{"formula": "freestanding ZrO2 membrane with (010) faces and 6 cation layers, derived from the polar oIII polymorph (Pca2_1)", "case": "unpassivated surfaces, 2×1 lateral cell, c as the polar axis", "xc": "r2SCAN+rVV10", "remark": "not checked against measurements", "out-of-plane distance between metal-ion layers 1 and 2, numbered from each free surface and averaged over the two [Å]": 2.448, "out-of-plane distance between metal-ion layers 2 and 3, numbered from each free surface and averaged over the two [Å]": 2.685, "out-of-plane distance between metal-ion layers 3 and 4, numbered from each free surface and averaged over the two [Å]": 2.371}
{"formula": "freestanding (110)-oriented monoclinic HfO2 (P21/c) thin film with a thickness of 8 cation layers", "case": "1×2 lateral cell, bare surfaces", "xc": "r2SCAN+rVV10", "remark": "not checked against measurements", "out-of-plane distance between metal-ion layers 1 and 2, numbered from each free surface and averaged over the two [Å]": 1.256, "out-of-plane distance between metal-ion layers 2 and 3, numbered from each free surface and averaged over the two [Å]": 2.256, "out-of-plane distance between metal-ion layers 3 and 4, numbered from each free surface and averaged over the two [Å]": 1.426, "out-of-plane distance between metal-ion layers 4 and 5, numbered from each free surface and averaged over the two [Å]": 2.163}
{"formula": "freestanding (-111)-oriented monoclinic Hf0.5Zr0.5O2 (P21/c) thin film with a thickness of 5 cation layers", "case": "layer-by-layer Hf/Zr alternation, 1 O per surface exchanged for Cl (2 Cl per O) in a 44 Å² cell", "xc": "r2SCAN+rVV10", "remark": "not checked against measurements", "vertical distance from cation layer 1 to cation layer 2, counted from the face where the vacuum level is higher [Å]": 3.133, "vertical distance from cation layer 2 to cation layer 3, counted from the face where the vacuum level is higher [Å]": 3.156, "vertical distance from cation layer 3 to cation layer 4, counted from the face where the vacuum level is higher [Å]": 3.155, "vertical distance from cation layer 4 to cation layer 5, counted from the face where the vacuum level is higher [Å]": 3.126}